First-principles data

At the HISS level, Ir_Al in wurtzite aluminium nitride (spin-polarized, total moment 1 μB at charge state -3 and 0 μB at charge state -4) (remark: an unsure charge correction; such values missed their lab check) shows an E_abs for electron photoemission to the conduction band from q = -4 (vertical) of 1.22 eV and a vertical photoluminescence energy for hole capture at charge -4 of 5.40 eV.
At the DFT (r2SCAN) level, the (In_Hf–Lu_Hf) defect complex in monoclinic hafnium(IV) oxide (spin state with total moment 1 μB for defect charge -1 and 0 μB for defect charge -2, metastable form of the defect at charge -2) (remark: one charge is never the lowest (negative U); the pair isn't bound at some charges; the host also self-traps holes; such energies were too low in their lab check) shows an optical ionization energy (vertical) for hole detrapping from charge -1 of 1.09 eV.